formula	symmetry	system	method	remark	D(E) averaged from about 0.4 eV below to about 0.4 eV above E_F [states/eV per atom]
BaSn2Ge2	I4/mmm	neutral C interstitial, 25-atom cell	HSE12	doubtful	0.298
tantalum tungsten molybdenum nitride Ta3WMo2N4	P4mm, No. 99	neutral antisite W on the Mo sublattice (W_Mo) (14-fold site), cell size N_atoms = 40	PBEsol	-	0.335